DFT results

Mn2GeI6 in P-31m, trigonal, neutral copper in an interstitial position (Cu_i), 27-atom host supercell by PBEsol+DMFT (remark: not the ground state) => highest long-lived on-site d-electron moment in the paramagnetic (PM) phase 4.875 Bohr magnetons, largest instantaneous d-shell magnetic moment 4.888 Bohr magnetons
Cr2WS2Se4 in Cm, monoclinic by PBEsol+DMFT => highest long-lived on-site d-electron moment in the paramagnetic (PM) phase 0.140 Bohr magnetons, largest instantaneous d-shell magnetic moment 2.088 Bohr magnetons
ScBiFe2O6 in Amm2, orthorhombic, neutral scandium-on-iron antisite (Sc_Fe), 30-atom host supercell by PBEsol+DMFT (remark: not the ground state) => highest long-lived on-site d-electron moment in the paramagnetic (PM) phase 4.681 Bohr magnetons, largest instantaneous d-shell magnetic moment 4.711 Bohr magnetons
Fe4ZnGa in C2/m, (100) surface, 3.5 Å film by PBEsol+DMFT => highest long-lived on-site d-electron moment in the paramagnetic (PM) phase 2.726 Bohr magnetons, largest instantaneous d-shell magnetic moment 2.851 Bohr magnetons
LaPdGaAl2, (100) film, about 9 Å thick ({100} on the underlying tetragonal axes), with In for the outermost Al by PBEsol+DMFT => highest long-lived on-site d-electron moment in the paramagnetic (PM) phase 0.013 Bohr magnetons, largest instantaneous d-shell magnetic moment 0.700 Bohr magnetons, quasiparticle mass renormalization 1.002
rhombohedral Bi2Se3, cobalt-for-bismuth substitution (Co_Bi), 1 of 14 replaced by PBEsol+DMFT => highest long-lived on-site d-electron moment in the paramagnetic (PM) phase 0.074 Bohr magnetons, largest instantaneous d-shell magnetic moment 1.284 Bohr magnetons
Ga3Fe5N in I4mm by PBEsol+DMFT => highest long-lived on-site d-electron moment in the paramagnetic (PM) phase 1.360 Bohr magnetons, largest instantaneous d-shell magnetic moment 2.075 Bohr magnetons
NaLuRuH6 in F-43m, cubic, neutral lutetium vacancy defect (Vac_Lu), 36-atom host supercell by PBEsol+DMFT => highest long-lived on-site d-electron moment in the paramagnetic (PM) phase 0.627 Bohr magnetons, largest instantaneous d-shell magnetic moment 1.423 Bohr magnetons